DFT results

| crystal | space group | theory | result |
|---|---|---|---|
| YNiAl5 | P4/mmm, #123 | r2SCAN | absorption of a small sphere in water (400 to 700 nm) 11 μm²/μm³; absorption of a small sphere in water (700 to 1350 nm) 5.8 μm²/μm³ |
| Ti2FePtSb2 | I-42d, #122 | r2SCAN | hole mass (in the ab plane) 1.4 m_e; hole mass (along c) 3.4 m_e |